DFT results

r2SCAN+rVV10 run on monoclinic Ca7Pm5Tl2Sn2N4 [P2/m, #10] finished: average volume per atom = 23.7 Å^3/atom
r2SCAN+rVV10 run on hexagonal KTaO2 [P6_3/mmc, #194] finished: average volume per atom = 12.4 Å^3/atom
r2SCAN+rVV10 run on monoclinic Y2TaPdS6 [P2_1/m, #11] finished: average volume per atom = 18.4 Å^3/atom
r2SCAN run on Ba3P2F4 [C222] finished: average volume per atom = 23.5 Å^3/atom